the first intermediate in the aqueous cleavage of the Ga-O bond of Ga(OH)2(H2O)-OSi(OH)3 (a cluster model of a silicate of Ga) by H3PO4, 3 further explicit waters, etchant at 1 mol/L, a path on which the metal first binds the new group; at this point: with the bond whole and a new group other than water on the metal
functional: B3LYP-D4/C-PCM
Ga-O bond distance (bond to the leaving group): 1.837 Å